Computed values

[r²SCAN+rVV10] monoclinic ErPrRb2Te4 (P2/m): average electron effective mass = 0.52 m_e
[r²SCAN] tetragonal Ga2Co3Nb (P4/mmm) (remark: metallic, and in good metals electrons carry most of the heat): bulk modulus divided by modulus of rigidity = 1.93, longitudinal elastic wave velocity (vl) = 5.50 km/s, S-wave velocity VS = 3.05 km/s, mean sound speed = 3.39 km/s, TD = 433 K, minimum phonon thermal conductivity = 1.2 W m⁻¹ K⁻¹
[r²SCAN+rVV10] C4H6AgN3O5 (Pnma): bulk modulus divided by modulus of rigidity = 4.79, longitudinal elastic wave velocity (vl) = 3.59 km/s, S-wave velocity VS = 1.45 km/s, mean sound speed = 1.64 km/s, TD = 231 K, minimum phonon thermal conductivity = 0.80 W m⁻¹ K⁻¹
[r²SCAN] L12 Co3Ti (Pm-3m): Ti 3d orbital occupancy per atom = 3.0, Ti 3d-band center vs. EF (occupied states) = -2.72 eV, Co 3d orbital occupancy per atom = 7.8, Co 3d-band center vs. EF (occupied states) = -2.46 eV
[r²SCAN+U] orthorhombic FeF2 (Pbcn): shortest Fe–F distance = 2.03 Å
[r²SCAN+rVV10] Ba2YSb2 (Ibam): enthalpy of formation = -1.16 eV atom⁻¹
[r²SCAN] Hf2ZrNi4Bi2Sb2 (I-42m): hull distance = 17 meV atom⁻¹, cohesive energy = 4.77 eV atom⁻¹, mass density = 9.90 g/cm³, formation enthalpy with spin-orbit coupling = -0.501 eV atom⁻¹
[HSE] Y2Te3 (R-3): theoretical Eg^dir = 1.84 eV, theoretical band-gap energy (incl. SOC) = 1.27 eV, theoretical smallest same-k valence-to-conduction gap with SOC = 1.52 eV
[r²SCAN+rVV10] alpha-Zr(HPO4)2·H2O: rate of change of the band gap with pressure = -0.3 meV/GPa, theoretical band gap volume deformation potential = 0.01 eV, theoretical volume deformation potential of the minimum direct band gap = -0.27 eV, bulk modulus B = 23.8 GPa
[r²SCAN] hexagonal InMgY (P63/mmc): principal component of the electric field gradient at the indium site = 6.61 ×10²¹ V/m², asymmetry parameter of the electric field gradient at In = 0.00, magnitude of CQ(In) = 123 MHz, max. NQR freq. (In) = 20.6 MHz
[r²SCAN] monoclinic PtY3Ge3 (C2/m): real part of the dielectric function at 633 nm = 6.0, ε″(633 nm) = 14
[r²SCAN+rVV10] tetragonal CsPbBF4Br2 (P-4m2): electron effective mass in the ab plane = 0.63 m_e, electron effective mass me* along the c direction = 1.7 m_e